NiIn3 [P42/mnm] by r²SCAN (remark: without LO-TO splitting) → highest-frequency Γ mode without LO–TO splitting 226 cm^-1
La4Se3SO4 [#8] by SevenNet-l3i5 (machine-learned potential) → B0 77 GPa
(111)-oriented Co8N surface [#225], 8.2 Å thick layer by HSE (remark: doubtful: it includes the strain energy of another functional's geometry) → γ_surf 1.78 J/m^2
RhCo2Pt, (100)-oriented film, thickness of about 7 Å, with substitution of the outermost Co by Ni by HISS (remark: doubtful) → work function Φ 4.58 eV
(010)-oriented Ta2NbAsP2 surface [#38], 10.0 Å thick layer by vdW-DF2 → work function Φ 4.65 eV
CaPd4In2Sn [#166], neutral indium on the palladium site (14-fold site), simulation box of 32 atoms by HSE → density of states within about 0.4 eV of the Fermi energy 0.290 states/eV per atom
MgYIr4 [F-43m] by HSE → E_f -0.58 eV/atom
Ti4MoC4 [#87] by HSE → calculated electronic band gap 0.00 eV
h-tungsten trioxide [#191], copper dopant on a tungsten site, 11.1% Cu doping by r²SCAN → unit-cell parameter a 7.372 Å, c-axis length 3.815 Å, mean dopant-site bond length (CN = 6) 1.908 Å, relative change in volume per atom 0.177 %
Ta3NbCo8 [P3m1], Fe substituting for Co (site 3 of 4), 1 in 24 by GGA-PBEsol (remark: doubtful) → net magnetic moment of the simulation cell (spin only) 5.746 μB
Ba2SrIn2As4 [C2/m], (010) surface, 6.5 Å film by HSE → ionization potential (IP) 3.40 eV
Sb2Se2Te [#160], gallium dopant on an antimony site (next to 6 Se), 1 of 14 replaced by DFT-LDA (remark: doubtful: it includes the strain energy of another functional's geometry) → substitution energy E_sub -0.10 eV